Relaxed structures from a DFT study of interstitial O near the interface of SiO2 on the polar faces of GaN

They can include metastable forms and reference structures, such as a clean host or a free molecule. Learned potentials proposed many of the starting structures, and made any amorphous part.

A periodic cell (Ga79H6N75O74Si33, charge +2), relaxed in r2SCAN:
267
Lattice="11.4786 0 0 -0.4415 11.4701 0 0.483 -0.349 25.1699" pbc="T T T"
N 2.281 8.868 0.423
N 8.442 7.221 0.498
N 5.395 8.053 0.641
N 4.581 11.133 0.591
N 9.373 4.187 0.693
N 6.225 4.905 0.744
N 3.182 5.75 0.672
N 0.092 6.493 0.698
N 1.876 0.476 0.845
N 0.997 3.482 0.847
N 10.692 9.574 0.83
N 7.71 10.366 0.844
N 10.303 1.2 0.907
N 7.193 1.933 0.891
N 4.088 2.735 0.95
Ga 8.014 5.448 1.214
Ga 1.849 7.084 1.237
Ga 10.235 7.748 1.243
Ga 4.049 9.37 1.193
Ga 3.702 0.894 1.339
Ga 11.112 4.753 1.349
Ga 4.948 6.255 1.285
Ga 7.181 8.561 1.307
Ga 1.01 10.105 1.31
Ga 6.746 0.119 1.376
Ga 8.971 2.441 1.436
Ga 2.749 4.017 1.418
Ga 0.552 1.717 1.496
Ga 5.864 3.182 1.479
Ga 9.441 10.902 1.492
N 8.065 5.502 3.226
N 4.909 6.329 3.213
N 1.864 7.069 3.233
N 10.228 7.784 3.247
N 4.064 9.349 3.204
N 6.741 0.126 3.344
N 3.668 0.914 3.331
N 11.14 4.732 3.318
N 7.172 8.536 3.274
N 1.003 10.087 3.278
N 0.573 1.69 3.422
N 8.944 2.444 3.4
N 5.866 3.198 3.419
N 2.765 3.995 3.363
N 9.404 10.854 3.421
Ga 6.258 5.059 3.707
Ga 3.18 5.8 3.913
Ga 0.099 6.533 3.894
Ga 8.488 7.262 3.926
Ga 5.382 8.086 3.889
Ga 2.327 8.833 3.917
Ga 10.728 9.549 3.94
Ga 1.901 0.388 3.958
Ga 10.284 1.172 4.028
Ga 7.188 1.9 4.002
Ga 4.081 2.698 3.989
Ga 0.999 3.482 3.988
Ga 9.374 4.242 3.956
Ga 7.626 10.314 3.963
Ga 4.529 11.099 3.951
N 5.988 5.361 5.584
N 1.885 0.378 5.92
N 1.04 3.444 5.931
N 9.46 4.207 5.923
N 3.152 5.787 5.877
N 0.103 6.521 5.883
N 8.497 7.246 5.913
N 5.391 8.13 5.881
N 2.33 8.84 5.893
N 10.742 9.556 5.902
N 7.649 10.273 5.928
N 4.537 11.114 5.927
N 10.295 1.148 5.981
N 7.213 1.814 5.95
N 4.091 2.69 5.96
O 6.756 4.533 6.316
Ga 11.226 4.712 6.546
Ga 1.854 7.068 6.514
Ga 6.771 0.039 6.585
Ga 3.619 0.876 6.571
Ga 0.597 1.665 6.582
Ga 8.96 2.424 6.56
Ga 2.773 4.002 6.571
Ga 4.807 6.448 6.612
Ga 10.276 7.811 6.551
Ga 7.174 8.517 6.588
Ga 4.072 9.361 6.582
Ga 1 10.085 6.586
Ga 9.413 10.808 6.56
Ga 5.833 2.871 6.699
Ga 8.374 5.533 6.741
N 1.927 7.039 8.447
N 6.768 0.105 8.545
N 3.639 0.883 8.524
N 0.611 1.656 8.542
N 8.924 2.436 8.489
N 2.728 3.996 8.518
N 11.159 4.698 8.495
N 4.991 6.256 8.532
N 10.264 7.787 8.507
N 9.434 10.793 8.512
N 5.837 3.154 8.58
N 8.085 5.499 8.631
N 7.199 8.53 8.553
N 4.126 9.303 8.556
N 1.014 10.081 8.568
Ga 10.278 1.149 9.046
Ga 0.159 6.51 9.027
Ga 4.025 2.695 9.121
Ga 7.196 1.894 9.2
Ga 0.984 3.438 9.22
Ga 9.41 4.175 9.196
Ga 6.277 4.954 9.23
Ga 3.208 5.758 9.197
Ga 5.462 8.023 9.238
Ga 2.335 8.791 9.163
Ga 10.75 9.533 9.238
Ga 7.682 10.315 9.201
Ga 4.545 11.116 9.161
Ga 1.905 0.38 9.263
Ga 8.525 7.294 9.262
N 10.237 1.167 10.92
N 0.226 6.508 10.892
N 3.982 2.745 10.994
N 7.137 1.933 11.128
N 9.373 4.181 11.116
N 3.227 5.755 11.126
N 2.38 8.792 11.112
N 7.745 10.346 11.145
N 4.539 11.139 11.137
N 0.905 3.414 11.249
N 6.224 4.937 11.242
N 8.518 7.259 11.217
N 5.488 8.038 11.244
N 1.935 0.395 11.313
N 10.794 9.471 11.273
Ga 4.134 9.331 11.528
Ga 6.806 0.135 11.748
Ga 8.934 2.393 11.722
Ga 11.117 4.831 11.656
Ga 10.357 7.583 11.725
Ga 9.541 10.891 11.718
Ga 3.755 1.028 11.8
Ga 0.432 1.546 11.758
Ga 5.729 3.102 11.761
Ga 2.72 3.987 11.813
Ga 8.021 5.433 11.792
Ga 1.898 7 11.786
Ga 7.273 8.602 11.931
Ga 1.095 10.026 11.946
Ga 4.933 6.252 11.972
O 10.641 6.042 13.085
O 10.975 0.321 13.212
O 4.895 2.018 13.226
H 2.746 3.956 13.345
H 1.673 6.935 13.306
O 8.931 1.954 13.472
O 6.201 11.264 13.478
O 8.189 5.288 13.574
O 7.398 8.902 13.72
O 1.465 9.755 13.682
O 4.828 6.347 13.787
Si 9.831 0.902 14.297
Si 9.606 5.563 14.273
Si 7.078 10.323 14.448
Si 4.97 2.41 14.836
O 8.515 11.079 14.759
O 6.065 3.624 14.878
O 3.175 8.058 14.858
O 10.15 4.22 14.955
Si 2.396 9.479 14.956
O 3.559 10.623 14.962
Si 3.943 6.654 15.11
O 3.509 2.902 15.325
O 2.815 5.468 15.27
O 9.633 6.814 15.292
O 10.588 1.659 15.502
O 0.985 3.484 15.682
O 6.105 10.221 15.75
O 5.435 1.183 15.762
Si 2.492 4.014 15.924
Si 10.897 3.191 15.955
O 7.374 5.838 16.033
Si 4.737 11.063 16
Si 6.784 4.309 16.173
O 1.555 9.525 16.317
O 4.775 6.769 16.529
Si 8.521 6.943 16.452
O 7.913 3.291 16.708
O 8.193 8.523 16.652
O 10.51 9.861 16.85
O 5.622 4.438 17.302
O 10.355 3.359 17.485
O 2.637 4.151 17.5
Si 0.498 9.579 17.515
Si 9.031 9.648 17.488
O 4.209 10.789 17.5
O 8.125 10.976 17.675
Si 5.274 5.931 17.858
O 9.121 6.47 17.877
Si 8.822 3.202 18.06
O 0.519 8.16 18.314
O 0.916 10.787 18.529
O 6.606 6.434 18.68
O 8.578 1.817 18.834
Si 2.751 4.882 18.92
O 4.068 5.834 18.922
Si 4.876 -0.18 19.025
Si 8.012 0.314 18.987
O 9.379 9.188 19.01
O 6.419 0.272 19.125
O 8.351 4.362 19.099
Si 8.136 5.971 19.069
O 1.461 5.805 19.215
O 3.991 1.157 19.284
Si 0.99 7.301 19.607
O 2.911 3.659 19.941
O 4.033 10.055 20.025
Si 1.184 -0.133 20.051
O 1.622 1.414 20.255
Si 3.104 2.099 20.267
O 2.261 8.055 20.263
O 8.138 11.071 20.336
Si 9.426 10.102 20.357
O 8.594 6.622 20.467
O 10.689 11.1 20.48
O 11.233 7.132 20.663
Si 2.861 9.393 20.942
O 1.682 10.494 21.059
Si 9.769 7.37 21.294
O 9.475 8.954 21.483
O 3.908 2.189 21.671
O 5.403 0.08 22.303
O 3.231 8.976 22.484
Si 4.805 1.487 22.784
O 9.669 6.761 22.827
O 5.724 8.975 23.345
O 4.907 4.475 23.482
O 11.058 4.571 23.529
O 2.305 5.054 23.508
O 1.102 7.653 23.498
O 9.748 2.215 23.621
O 6.007 2.266 23.566
O 8.36 4.423 23.638
O 6.967 6.563 23.634
O 1.116 1.219 23.74
O 7.78 -0.232 23.814
O 4.276 6.913 23.762
O 8.292 8.645 23.827
Si 2.254 8.72 23.767
Ga 5.596 10.703 23.764
O 9.909 10.652 23.831
O 3.705 0.979 23.93
Ga 6.598 4.043 23.94
Ga 0.737 5.903 23.89
Si 8.522 7.061 23.922
O 1.575 10.204 23.88
Si 9.786 3.757 24.032
Si 3.748 5.394 24.044
Si 5.73 7.58 24.036
Ga 10.85 0.895 24.09
Si 2.29 0.278 24.25
Si 8.439 10.177 24.238
H 7.67 1.541 25.034
H 1.485 3.072 24.992
H 11.12 9.348 24.982
H 4.646 2.408 25.103

A periodic cell (Ga79H6N75O74Si33, charge +2, net moment 2 μB), relaxed in r2SCAN:
267
Lattice="11.4786 0 0 -0.4415 11.4701 0 0.483 -0.349 25.1699" pbc="T T T"
N 2.321 8.841 0.416
N 8.479 7.188 0.499
N 4.61 11.107 0.577
N 9.401 4.177 0.693
N 6.268 4.877 0.737
N 3.24 5.732 0.7
N 0.136 6.476 0.697
N 5.43 8.005 0.663
N 1.906 0.46 0.829
N 1.027 3.465 0.827
N 10.727 9.556 0.809
N 7.741 10.348 0.835
N 10.333 1.179 0.887
N 7.213 1.919 0.883
N 4.127 2.719 0.95
Ga 8.033 5.424 1.241
Ga 1.897 7.06 1.232
Ga 10.273 7.728 1.221
Ga 4.089 9.341 1.178
Ga 6.773 0.103 1.348
Ga 3.736 0.876 1.311
Ga 11.144 4.736 1.331
Ga 5.014 6.2 1.341
Ga 7.217 8.541 1.286
Ga 1.048 10.086 1.281
Ga 8.997 2.42 1.401
Ga 2.778 3.994 1.403
Ga 0.581 1.7 1.47
Ga 5.896 3.18 1.499
Ga 9.475 10.883 1.468
N 1.912 7.04 3.231
N 10.27 7.768 3.229
N 4.106 9.309 3.196
N 6.767 0.106 3.321
N 3.692 0.88 3.306
N 2.779 3.973 3.346
N 11.168 4.718 3.305
N 8.076 5.485 3.258
N 5 6.249 3.3
N 7.206 8.527 3.256
N 1.037 10.062 3.258
N 0.599 1.674 3.402
N 8.972 2.427 3.368
N 5.882 3.179 3.428
N 9.436 10.837 3.402
Ga 1.925 0.367 3.926
Ga 9.403 4.223 3.914
Ga 6.323 4.986 3.935
Ga 3.225 5.764 3.911
Ga 0.14 6.517 3.873
Ga 8.526 7.263 3.888
Ga 5.428 8.048 3.879
Ga 2.364 8.809 3.896
Ga 10.762 9.533 3.913
Ga 7.653 10.305 3.932
Ga 4.557 11.07 3.919
Ga 10.308 1.16 3.991
Ga 7.213 1.88 3.961
Ga 4.085 2.667 3.954
Ga 1.018 3.467 3.97
N 1.902 0.368 5.894
N 7.203 1.885 5.909
N 4.074 2.677 5.918
N 1.017 3.455 5.919
N 9.401 4.225 5.902
N 6.317 4.981 5.936
N 3.241 5.752 5.875
N 0.146 6.511 5.869
N 8.526 7.272 5.891
N 5.443 8.045 5.871
N 2.366 8.815 5.875
N 10.762 9.544 5.882
N 7.656 10.301 5.907
N 4.558 11.077 5.9
N 10.303 1.154 5.955
Ga 8.089 5.497 6.419
Ga 6.771 0.101 6.522
Ga 3.656 0.874 6.511
Ga 0.612 1.663 6.536
Ga 8.956 2.43 6.501
Ga 5.861 3.152 6.461
Ga 2.769 3.988 6.533
Ga 11.178 4.725 6.507
Ga 4.983 6.282 6.509
Ga 1.926 7.03 6.483
Ga 10.299 7.783 6.505
Ga 7.197 8.536 6.538
Ga 4.123 9.302 6.539
Ga 1.031 10.069 6.537
Ga 9.433 10.808 6.51
N 8.927 2.46 8.447
N 5.853 3.137 8.416
N 1.96 7.03 8.429
N 6.782 0.101 8.492
N 3.642 0.878 8.474
N 0.619 1.669 8.509
N 2.745 4.014 8.498
N 11.152 4.713 8.472
O 8.059 5.494 8.525
N 5.023 6.274 8.506
N 10.28 7.776 8.479
N 7.212 8.518 8.528
N 4.144 9.297 8.529
N 1.028 10.075 8.527
N 9.451 10.804 8.475
Ga 10.288 1.163 8.998
Ga 4.042 2.689 9.034
Ga 6.223 4.895 8.962
Ga 0.192 6.515 8.991
Ga 7.189 1.894 9.094
Ga 9.442 4.162 9.146
Ga 2.35 8.791 9.123
Ga 7.697 10.325 9.137
Ga 4.553 11.121 9.081
Ga 1.905 0.38 9.194
Ga 1.006 3.449 9.182
Ga 3.245 5.771 9.191
Ga 8.557 7.346 9.211
Ga 5.466 8.031 9.213
Ga 10.767 9.547 9.183
N 10.237 1.205 10.877
N 3.953 2.701 10.929
N 6.167 4.556 10.922
N 0.247 6.526 10.863
N 7.173 1.867 11.05
N 9.362 4.233 11.069
N 3.279 5.789 11.133
N 2.376 8.809 11.079
N 7.779 10.34 11.084
N 4.535 11.191 11.068
N 0.934 3.437 11.223
N 8.576 7.313 11.168
N 5.473 8.14 11.242
N 10.81 9.512 11.234
N 1.894 0.389 11.264
Ga 4.105 9.417 11.473
Ga 11.159 4.849 11.619
Ga 6.827 0.079 11.676
Ga 3.672 0.99 11.717
Ga 0.428 1.579 11.721
Ga 8.93 2.415 11.677
Ga 5.679 2.801 11.72
Ga 10.422 7.653 11.669
Ga 9.552 10.926 11.676
Ga 2.765 4.002 11.816
N 6.334 5.488 11.772
Ga 1.894 7.018 11.785
Ga 7.286 8.636 11.895
Ga 1.097 10.036 11.928
Ga 8.304 5.586 11.957
Ga 4.73 6.567 12.18
O 10.634 6.067 13.054
O 10.966 0.358 13.175
O 4.882 1.99 13.231
H 2.824 3.948 13.338
H 1.726 6.955 13.302
O 8.943 2.013 13.436
O 6.186 11.192 13.399
O 8.319 5.187 13.69
O 7.473 8.89 13.683
O 1.492 9.765 13.658
O 4.682 6.657 13.96
Si 9.821 0.938 14.264
Si 9.737 5.565 14.353
Si 7.089 10.306 14.404
O 8.493 11.119 14.704
Si 5.009 2.408 14.843
O 6.08 3.646 14.872
O 3.597 10.571 14.94
O 10.37 4.262 15.007
Si 2.32 9.554 15.021
O 2.869 8.047 15.211
Si 3.785 6.728 15.318
O 9.677 6.828 15.345
O 3.562 2.876 15.362
O 2.8 5.421 15.368
O 10.566 1.66 15.491
O 5.506 1.157 15.713
O 6.12 10.189 15.703
O 1.071 3.337 15.823
Si 10.965 3.147 16.018
Si 2.548 3.955 16.021
O 7.344 5.904 16.017
Si 4.764 11.045 15.979
Si 6.787 4.363 16.166
O 1.444 9.892 16.312
Si 8.518 6.963 16.469
O 7.948 3.373 16.69
O 4.686 6.805 16.688
O 8.182 8.536 16.667
O 10.432 9.952 16.87
O 5.629 4.465 17.298
O 10.367 3.319 17.522
Si 0.429 9.715 17.534
Si 8.972 9.683 17.521
O 4.229 10.829 17.482
O 2.742 4.082 17.59
O 8.006 10.968 17.699
O 9.103 6.468 17.889
Si 5.253 5.916 17.951
Si 8.819 3.21 18.066
O 0.541 8.244 18.24
O 0.798 10.875 18.611
O 6.603 6.422 18.73
O 8.535 1.821 18.811
Si 4.815 -0.12 19.018
Si 7.939 0.334 19.012
Si 2.735 4.866 18.989
O 9.363 9.241 19.035
O 8.362 4.359 19.119
O 1.452 5.848 19.116
O 4.096 5.754 19.058
Si 8.137 5.966 19.096
O 6.349 0.352 19.171
O 3.893 1.201 19.249
Si 0.987 7.348 19.528
O 3.964 10.108 19.997
O 2.766 3.671 20.053
Si 1.124 -0.121 20.161
O 2.278 8.055 20.194
Si 3.076 2.114 20.332
O 1.613 1.396 20.427
Si 9.377 10.133 20.401
O 8.077 11.087 20.353
O 8.607 6.621 20.481
O 11.23 7.197 20.591
O 10.622 11.145 20.593
Si 2.841 9.383 20.924
O 1.609 10.416 21.094
Si 9.784 7.386 21.288
O 9.435 8.957 21.495
O 4.008 2.206 21.649
O 5.373 0.036 22.307
O 3.258 8.921 22.437
Si 4.864 1.475 22.786
O 9.713 6.757 22.814
O 5.752 8.942 23.376
O 4.942 4.45 23.498
O 11.094 4.561 23.532
O 2.346 5.026 23.547
O 1.138 7.636 23.489
O 6.082 2.225 23.569
O 9.778 2.208 23.621
O 8.396 4.425 23.633
O 6.997 6.537 23.63
O 1.137 1.179 23.715
Si 2.308 8.689 23.747
Ga 5.626 10.682 23.736
O 7.813 -0.267 23.793
O 4.297 6.896 23.777
O 8.328 8.605 23.846
O 9.937 10.624 23.819
O 3.722 1.028 23.928
Ga 6.632 3.996 23.938
Ga 0.78 5.886 23.892
Si 8.556 7.017 23.917
O 1.663 10.186 23.87
Si 9.816 3.751 24.031
Ga 10.873 0.872 24.068
Si 3.797 5.369 24.065
Si 5.76 7.541 24.052
Si 2.334 0.271 24.232
Si 8.468 10.145 24.228
H 7.662 1.544 25.025
H 1.517 3.063 24.972
H 11.152 9.329 24.962
H 4.696 2.398 25.104

A periodic cell (Ga79H6N75O74Si33, charge +2, net moment 2 μB), relaxed in r2SCAN:
267
Lattice="11.4786 0 0 -0.4415 11.4701 0 0.483 -0.349 25.1699" pbc="T T T"
N 2.291 8.856 0.426
N 8.452 7.203 0.51
N 4.588 11.118 0.585
N 9.373 4.188 0.7
N 6.241 4.888 0.744
N 3.214 5.743 0.704
N 0.108 6.487 0.7
N 5.404 8.017 0.672
N 1.879 0.468 0.838
N 1 3.474 0.834
N 10.7 9.568 0.817
N 7.716 10.361 0.838
N 10.309 1.192 0.897
N 7.188 1.932 0.891
N 4.102 2.731 0.953
Ga 8.005 5.436 1.247
Ga 1.869 7.071 1.234
Ga 10.246 7.74 1.226
Ga 4.062 9.355 1.185
Ga 3.711 0.888 1.313
Ga 11.117 4.746 1.335
Ga 4.987 6.212 1.347
Ga 7.191 8.556 1.295
Ga 1.018 10.099 1.295
Ga 6.749 0.116 1.356
Ga 8.97 2.432 1.411
Ga 2.753 4.003 1.407
Ga 0.557 1.71 1.481
Ga 5.87 3.191 1.507
Ga 9.448 10.895 1.476
N 1.882 7.055 3.232
N 10.242 7.782 3.232
N 4.077 9.329 3.199
N 6.741 0.125 3.331
N 3.667 0.898 3.312
N 2.755 3.982 3.349
N 11.141 4.728 3.31
N 8.05 5.499 3.264
N 4.972 6.264 3.305
N 7.18 8.544 3.261
N 1.009 10.079 3.268
N 0.574 1.685 3.412
N 8.943 2.438 3.379
N 5.857 3.195 3.435
N 9.408 10.85 3.41
Ga 1.904 0.383 3.938
Ga 9.376 4.235 3.921
Ga 6.296 5.001 3.941
Ga 3.192 5.775 3.907
Ga 0.109 6.53 3.873
Ga 8.498 7.277 3.891
Ga 5.4 8.068 3.876
Ga 2.336 8.824 3.897
Ga 10.734 9.547 3.919
Ga 7.625 10.322 3.941
Ga 4.53 11.089 3.928
Ga 10.282 1.173 4
Ga 7.183 1.899 3.979
Ga 4.065 2.682 3.968
Ga 0.994 3.479 3.974
N 1.886 0.387 5.908
N 7.17 1.911 5.931
N 4.064 2.698 5.936
N 0.995 3.466 5.922
N 9.373 4.236 5.91
N 6.287 5.008 5.941
N 3.199 5.763 5.866
N 0.109 6.525 5.867
N 8.495 7.288 5.891
N 5.413 8.075 5.859
N 2.337 8.833 5.874
N 10.736 9.557 5.888
N 7.626 10.321 5.915
N 4.532 11.103 5.91
N 10.277 1.165 5.963
Ga 8.063 5.512 6.422
Ga 6.743 0.123 6.54
Ga 3.638 0.902 6.536
Ga 0.587 1.675 6.541
Ga 8.93 2.44 6.514
Ga 5.843 3.189 6.501
Ga 2.748 3.995 6.541
Ga 11.154 4.735 6.503
Ga 4.938 6.313 6.481
Ga 1.888 7.047 6.47
Ga 10.265 7.797 6.509
Ga 7.167 8.552 6.536
Ga 4.093 9.328 6.535
Ga 1.004 10.086 6.542
Ga 9.406 10.819 6.516
N 4.941 6.332 8.447
N 1.907 7.052 8.41
N 6.758 0.127 8.511
N 3.635 0.921 8.505
N 0.597 1.673 8.511
N 8.906 2.457 8.46
N 5.857 3.217 8.481
N 2.732 4.009 8.507
N 11.136 4.715 8.464
O 8.039 5.504 8.526
N 10.235 7.784 8.484
N 7.181 8.525 8.526
N 4.106 9.332 8.524
N 0.998 10.094 8.533
N 9.424 10.803 8.478
Ga 10.27 1.157 8.999
Ga 6.173 5.012 8.966
Ga 0.15 6.523 8.981
Ga 7.164 1.923 9.133
Ga 4.057 2.726 9.099
Ga 9.435 4.156 9.139
Ga 2.318 8.804 9.113
Ga 7.67 10.331 9.141
Ga 4.531 11.142 9.101
Ga 1.893 0.396 9.203
Ga 0.99 3.449 9.181
Ga 3.183 5.788 9.15
Ga 8.514 7.339 9.222
Ga 5.424 8.061 9.186
Ga 10.74 9.547 9.19
N 0.197 6.519 10.848
N 10.237 1.163 10.878
N 5.963 5.313 10.92
N 4.045 2.747 11.001
N 7.164 1.856 11.081
N 9.411 4.172 11.062
N 3.165 5.785 11.085
N 2.345 8.806 11.065
N 7.761 10.302 11.089
N 4.522 11.181 11.09
N 0.942 3.413 11.22
N 8.499 7.22 11.184
N 5.44 8.135 11.223
N 10.784 9.477 11.249
N 1.904 0.395 11.265
Ga 4.069 9.41 11.48
Ga 11.177 4.829 11.615
Ga 6.818 0.055 11.68
Ga 3.684 1.011 11.741
Ga 0.425 1.56 11.724
Ga 8.939 2.367 11.674
Ga 10.358 7.611 11.675
Ga 9.536 10.895 11.684
Ga 2.759 3.997 11.821
N 6.511 4.567 11.8
Ga 1.831 7.03 11.772
Ga 5.735 2.792 11.928
Ga 8.297 5.448 11.947
Ga 7.255 8.593 11.904
Ga 1.081 10.036 11.926
Ga 4.687 6.513 12.001
O 10.646 6.044 13.052
O 10.982 0.34 13.172
O 4.849 1.9 13.316
H 2.8 3.961 13.344
H 1.671 6.965 13.287
O 8.965 2.003 13.444
O 6.222 11.225 13.421
O 1.557 9.804 13.644
O 8.294 5.294 13.711
O 7.458 8.888 13.683
O 4.809 6.399 13.789
Si 9.846 0.925 14.267
Si 9.739 5.58 14.353
Si 7.107 10.309 14.41
O 8.527 11.099 14.708
Si 5.01 2.37 14.91
O 6.113 3.585 14.885
O 3.145 8.052 14.916
O 10.306 4.233 14.981
Si 2.42 9.502 14.967
O 3.61 10.615 14.995
Si 3.933 6.661 15.152
O 2.851 5.44 15.302
O 3.573 2.88 15.406
O 9.746 6.823 15.369
O 10.603 1.65 15.487
O 1.066 3.396 15.732
O 6.151 10.189 15.718
O 5.52 1.152 15.817
Si 10.972 3.154 15.987
Si 2.546 3.993 15.978
Si 4.795 11.031 16.031
O 7.433 5.843 16.051
Si 6.836 4.31 16.17
O 1.54 9.588 16.297
O 4.81 6.769 16.538
Si 8.581 6.942 16.489
O 7.974 3.301 16.703
O 8.231 8.517 16.664
O 10.521 9.887 16.868
O 5.664 4.44 17.287
O 10.406 3.328 17.504
O 2.67 4.147 17.547
Si 0.513 9.6 17.525
Si 9.048 9.652 17.512
O 4.281 10.754 17.53
O 8.119 10.965 17.691
Si 5.31 5.926 17.868
O 9.166 6.471 17.915
Si 8.865 3.194 18.069
O 0.551 8.167 18.3
O 0.938 10.796 18.547
O 6.643 6.423 18.686
O 8.61 1.81 18.834
O 4.112 5.829 18.938
Si 8.034 0.313 19.01
Si 2.787 4.886 18.96
O 9.406 9.194 19.029
Si 4.908 -0.184 19.056
O 8.391 4.354 19.105
Si 8.168 5.962 19.093
O 6.444 0.291 19.164
O 1.497 5.818 19.23
O 4.004 1.147 19.29
Si 1.011 7.314 19.607
O 2.945 3.666 19.98
O 4.069 10.04 20.036
Si 1.218 -0.124 20.073
O 1.65 1.424 20.272
Si 3.14 2.1 20.293
O 2.275 8.074 20.262
Si 9.458 10.102 20.381
O 8.174 11.075 20.353
O 8.612 6.613 20.492
O 10.724 11.095 20.505
O 11.247 7.14 20.653
Si 2.894 9.396 20.959
O 1.727 10.51 21.074
Si 9.792 7.365 21.312
O 9.496 8.949 21.498
O 3.957 2.187 21.682
O 5.369 0.042 22.308
O 3.258 8.952 22.489
Si 4.839 1.467 22.802
O 9.693 6.749 22.839
O 5.749 8.95 23.383
O 4.92 4.461 23.499
O 11.072 4.562 23.54
O 2.323 5.036 23.549
O 1.12 7.641 23.493
O 6.047 2.229 23.587
O 9.755 2.214 23.628
O 8.367 4.422 23.636
O 6.978 6.55 23.644
O 1.121 1.199 23.722
Ga 5.608 10.688 23.746
O 7.792 -0.25 23.801
O 4.278 6.905 23.785
O 8.322 8.623 23.837
Si 2.276 8.704 23.769
O 9.918 10.642 23.822
O 3.709 0.998 23.947
Ga 6.605 4.001 23.946
Ga 0.755 5.893 23.895
Si 8.534 7.035 23.931
O 1.604 10.192 23.877
Si 9.789 3.758 24.037
Ga 10.855 0.887 24.079
Si 3.774 5.379 24.068
Si 5.739 7.551 24.062
Si 2.304 0.272 24.24
Si 8.449 10.162 24.23
H 7.638 1.555 25.033
H 1.489 3.069 24.979
H 11.127 9.345 24.97
H 4.679 2.411 25.108
